Calculated properties

BiPSe4 in Cmcm, orthorhombic; PBE+D3(BJ) (remark: doubtful: it includes the strain energy of another functional's geometry); ΔH_f: -0.02 eV/atom
CaH12O6Br2 in P321, trigonal; LAK (remark: doubtful: it includes the strain energy of another functional's geometry); ΔH_f: -1.30 eV/atom; vs observed: formation enthalpy -2503 kJ/mol (trigonal)